crystal; symmetry; case; theory; remark; result
HfSiZr₂O₈; I4̄2m; -; DFT-PBEsol; -; formation energy -3.3 eV per atom
ordered Mg₀.₂₅Cd₀.₂₅Zn₀.₅S; Pm; -; PET-OMAD-S (machine-learned potential); without LO-TO splitting; ω_max(Γ) 370 cm⁻¹
CdCo2O3; C2/m; +2% biaxial strain in the (001) plane, other dimensions held; DFT-PBE; -; "electronic density of states near the Fermi level (within about 0.4 eV) 0.632 states/eV per atom; largest local magnetic moment (spin contribution) 2.378 Bohr magnetons; strain energy 8.694 meV atom⁻¹; direction-averaged in-plane stress σ_ip (positive for tension) 6.964 GPa"
TiSi₃Ge₄; P4̄3m; -; GW (G0W0@PBEsol); -; computed direct gap E_g,dir 0.835 eV
Mo4SeTe7; Pm; -; DFT (LDA); -; computed band gap 0.0 eV
GaN₅O₁₄; I4̄; +4.5% equibiaxial strain in (001), other strain components zero; r2SCAN+D3(BJ); -; "strain energy 2.113 meV atom⁻¹; direction-averaged in-plane stress σ_ip (positive for tension) 1.250 GPa"
Ba2Ru2N3F3; Fmm2; -1.6% uniaxial strain along [100]; DFT-PBE; -; "electronic density of states near the Fermi level (within about 0.2 eV) 0.178 states/eV per atom; strain energy 0.941 meV atom⁻¹; stress along the uniaxial loading direction (positive for tension) -1.022 GPa"
Cs₂CaV₄O₁₂; P4/mmm; -; DFT-PBEsol; -; computed band gap 2.4 eV
B₅P₃As₂; R3m; -; GFN1-xTB (tight binding); -; volume per atom 12 Å3/atom
TaWS₄; -; atomically thin sheet, ε = +4.5% along the shortest lattice translation, zero transverse strain; DFT-PBE; -; "average nearest-neighbor distance 2.446 Å; distance between the outermost atomic planes 3.084 Å; shortest W nearest-neighbour distance 2.423 Å; largest W–ligand distance in the first coordination shell 2.463 Å"
ordered Ta₀.₅Nb₀.₅B; Cc; -; PET-OMat-S (machine-learned potential); -; formation energy -0.8 eV per atom
TiWRh2; P4/mmm; -; PET-OMat-S (machine-learned potential); -; "Voigt–Reuss–Hill shear modulus 81.94 GPa; Hill-averaged Young's modulus 219.6 GPa; elastic constant C11 415.7 GPa; elastic constant C12 108.3 GPa; elastic constant C13 164.6 GPa; elastic constant C33 348.1 GPa"
ordered Mg₀.₅Zn₀.₅O; Pmn2₁; +3% strain applied along the [010] axis; DFT-PBE; -; electron effective mass m* 0.28 mₑ
W₂Mo; Cmme; +2.4% isotropic strain within the (001) plane; DFT (LDA); -; "electronic density of states near the Fermi level (within about 0.2 eV) 0.515 states/eV per atom; strain energy 27.36 meV atom⁻¹; direction-averaged in-plane stress σ_ip (positive for tension) 11.69 GPa"
ScBi₂FeO₆; R3; -2.4% isotropic strain within the (0001) plane; DFT-PBEsol; -; volume per atom 13 Å3/atom
Hf2VN3; P2/m; -; PET-OMat-S (machine-learned potential); -; volume per atom 11 Å3/atom
ordered InP₀.₂As₀.₈; R3m; -; PET-OMAD-S (machine-learned potential); without LO-TO splitting; ω_max(Γ) 310 cm⁻¹
SrPd2As2; P4/nmm; -; DFT-PBEsol; -; volume per atom 19 Å3/atom
GaBNP; P3m1; -; DFT-PBEsol; -; formation energy -0.5 eV per atom
GaAlBN3; P3m1; -; DFT-PBE; -; electron effective mass m* 0.41 mₑ
BaSrHf2O6; P4/mmm; at 5 GPa; DFT (LDA); -; volume per atom 13 Å3/atom
Pb₄SnSe₅; I4/mmm; -; DFT-PBEsol; -; formation energy -0.5 eV per atom
In₂BAs₃; P3m1; -; DFT-PBE; -; electronic density of states near the Fermi level (within about 0.2 eV) 0.070 states/eV per atom
HfSn₃O₈; I4̄2m; pressure: 5 GPa; optB88-vdW; -; m_h* (harmonic average over directions) 1.641 mₑ